crystal; case; method; remark; result
gas-phase ion-pair formation e⁻ + SiMe2(nPr) → SiMe2⁻ + nPr⁺ (rearranged) + e⁻; -; CCSD(T)//ωB97X-D3(BJ); not checked against measurements; thermochemical onset at 0 K 9.34 eV
amorphous InGaZnO4 of low density (4.75 g/cm³); "O atom (neighbours Zn at 1.93 Å (which has 3 O), In at 2.09 Å (4 O), In at 2.09 Å (5 O); 2.86 Å from the defect) at an O vacancy holding one H (charge +1; as H on metal; the missing O was bonded to 2 In, 1 Ga and 1 Zn; nearest metals Zn at 2.1 Å, Ga at 2.2 Å, In at 2.6 Å, In at 2.7 Å and Ga at 3.3 Å)"; LAK on r2SCAN geometries; "such values missed their lab check; a learned potential made the glass"; "¹⁷O quadrupole coupling constant (C_Q) 5.55 MHz; η (EFG) 0.35"